Q: What does r2SCAN+rVV10 give for Cl/Ge(100), coverage 7.8 Cl nm⁻², adsorbed on the clean p(2×2) buckled-dimer reconstruction (1.28 nm² supercell) (remark: a rebuilt layer, which a real surface needn't reach; this method missed its lab check on level shifts)?
A: The vacuum level shift relative to the unmodified surface, referenced to the electrostatic potential deep in the slab is 1.38 eV.